Computed values

the transfer of one Br atom from adsorbed Al(N(CH₃)₂)Br₂ to the Al-terminated γ-TiAl(110) surface to leave adsorbed Al(N(CH₃)₂)Br was studied in rev-vdW-DF2 (remark: this method missed its lab check), where its activation barrier from the adsorbed reactant equals 0.15 eV and its energy of the transition state relative to the gas-phase reactant equals -2.36 eV. Within HSE06 on r2SCAN geometries, an interstitial metal atom, Ir, in organosilicate low-k dielectric (SiCOH) with [CH3]/[Si] = 2/3 (mean over cells' lowest sites) (remark: not checked against measurements; the glass is a bond-switching model) is found to have a transition level above valence band (+2/+1) of 0.40 eV, a transition level above valence band (+1/0) of 3.33 eV and a transition level above valence band (0/-1) of 4.49 eV.